transition-state theory on optB88-vdW//r2SCAN+rVV10 predicts that the reaction Hf(NMe2)4 → Hf(NMe2)3* + NMe2* (Hf(NMe2)4 = tetrakis(dimethylamido)hafnium) at a full inhibitor layer of (dimethylamino)trimethylsilane (bound by SiMe3(NMe2) → SiC3H9* + C2H6N*; 1.3 per nm²), less one molecule per cell, on clean C54-TiSi₂(001) (in-plane cell area 1.57 nm², pressure of the gas 10 Pa) (remark: not checked against measurements; the slab has a lower form; with estimated vibrations) has an Arrhenius activation energy of the reaction from the adsorbed state at 250 °C of 0.66 eV and a log10 of the rate constant from the adsorbed state in s⁻¹ at 250 °C of 6.7.

transition-state theory on rev-vdW-DF2//r2SCAN+rVV10 gives the reaction [C3H3N2]* + Ru(tmm)(CO)3 → [C3H3N2]Ru(tmm)(CO)2* + CO (Ru(tmm)(CO)3 = tricarbonyl(trimethylenemethane)ruthenium) at a full inhibitor layer of imidazole (bound by imidazole → C3H3N2* + ½ H2; 6.1 per nm²) on bare Cu(111) (1.48 nm² cell, gas at 10 Pa) (remark: not checked against measurements; from a constrained structure, not a true saddle; with estimated vibrations) an Arrhenius activation energy of the reaction from the adsorbed state at 250 °C of 3.09 eV, a log10 of the rate constant from the adsorbed state in s⁻¹ at 250 °C of -17.2 and a decadic logarithm of the reaction probability per incident molecule at 250 °C of -32.1.

transition-state theory on r2SCAN+rVV10 gives the reaction [C6H6N]* + TaCl5 → Cl* + [C6H6N]TaCl4* at a full inhibitor layer of aniline (bound by aniline → C6H6N* + ½ H2; 2.7 per nm²) on bare W(110) slab (in-plane cell area 1.48 nm², pressure of the gas 10 Pa) (remark: not checked against measurements; an unconfirmed saddle; with estimated vibrations) an Arrhenius activation energy of the reaction from the adsorbed state at 400 °C of 0.26 eV, a log10 of the frequency factor for reaction of the adsorbed molecule in s⁻¹ at 400 °C of 13.2, a log10 of the rate constant from the adsorbed state in s⁻¹ at 400 °C of 11.3, a log10(k_rev/s⁻¹) at 400 °C of 10.2 and a log10(forward TOF / s⁻¹) at 400 °C, without the back reaction of 4.0.

transition-state theory on r2SCAN+rVV10 predicts that the reaction Ru(tmm)(CO)3 → Ru(tmm)(CO)2* + CO* (Ru(tmm)(CO)3 = tricarbonyl(trimethylenemethane)ruthenium) at a full inhibitor layer of benzenethiol (bound by PhSH → C6H5S* + ½ H2; 1.9 per nm²), less one molecule per cell, on bare Ru(0001) slab (in-plane cell area 1.57 nm², pressure of the gas 10 Pa) (remark: not checked against measurements; an unconfirmed saddle; the inhibitors move aside, over an unknown barrier; with estimated vibrations) has an Arrhenius activation energy of the reaction from the adsorbed state at 250 °C of 0.10 eV, a log10 of the frequency factor for reaction of the adsorbed molecule in s⁻¹ at 250 °C of 13.1, a log10 of the rate constant from the adsorbed state in s⁻¹ at 250 °C of 12.1, a log10(k_rev/s⁻¹) at 250 °C of 11.0 and a log10(forward TOF / s⁻¹) at 250 °C, without the back reaction of 4.2.

transition-state theory on rev-vdW-DF2//r2SCAN+rVV10 gives the reaction C2H3O2* + H2 → AcOH + H* at a full inhibitor layer of acetic acid (bound by AcOH → C2H3O2* + ½ H2; 7.2 per nm²) on bare Pt(111) (1.67 nm² cell, gas at 10 Pa) (remark: r2SCAN+rVV10 missed its lab check on layers' densities and losses; a bond of the adsorbed molecule is much longer than in the gas) an Arrhenius activation energy of the reaction from the adsorbed state at 250 °C of 0.13 eV and a log10 of the rate constant from the adsorbed state in s⁻¹ at 250 °C of 12.1.

transition-state theory on optB88-vdW//r2SCAN+rVV10 predicts that the reaction Mo(CO)3(cht·H)* + H2 → MoH(CO)3(cht·H)* + H* (with that H on an atom that held the fragment) on amorphous TiO2 with 4.1 OH per nm², carrying the product of O-H* + Mo(cht)(CO)3 → O-Mo(CO)3(cht·H)* (1.46 nm² cell, gas at 10 Pa) (remark: not checked against measurements; a higher saddle may lie on the way; one patch of a glass that a learned potential made; with estimated vibrations) has an Arrhenius activation energy of the reaction from the adsorbed state at 250 °C of 1.00 eV, a log10 of the rate constant from the adsorbed state in s⁻¹ at 250 °C of 7.5, a log10(k_rev/s⁻¹) at 250 °C of 7.5 and a log10(forward TOF / s⁻¹) at 250 °C, without the back reaction of -1.2.

transition-state theory on optB88-vdW//r2SCAN+rVV10 gives the reaction Mo(CO)6 → Mo(CO)5* + CO* on Co(0001) surface with a full monolayer of hydrogen adsorbed at fcc sites (in-plane cell area 0.84 nm², pressure of the gas 10 Pa) (remark: r2SCAN+rVV10 missed its lab check on sticking probabilities; another reaction may be faster) an Arrhenius activation energy of the reaction from the adsorbed state at 250 °C of 1.24 eV, a log10 of the rate constant from the adsorbed state in s⁻¹ at 250 °C of 0.1, a log10(k_rev/s⁻¹) at 250 °C of 5.9 and a log10(forward TOF / s⁻¹) at 250 °C, without the back reaction of -8.2.

transition-state theory on optB88-vdW//r2SCAN+rVV10 gives the reaction Hf(NMe2)4 → C8H23HfN4* + H* (by C-H scission; Hf(NMe2)4 = tetrakis(dimethylamido)hafnium) at a full inhibitor layer of aniline (bound by aniline → aniline*; 1.3 per nm²) on bare Ir(111) slab (in-plane cell area 1.59 nm², pressure of the gas 10 Pa) (remark: not checked against measurements; an unconfirmed saddle; with estimated vibrations) an Arrhenius activation energy of the reaction from the adsorbed state at 250 °C of 0.71 eV, a log10 of the rate constant from the adsorbed state in s⁻¹ at 250 °C of 0.9, a log10(k_rev/s⁻¹) at 250 °C of 4.8 and a decadic logarithm of the reaction probability per incident molecule at 250 °C of -6.2.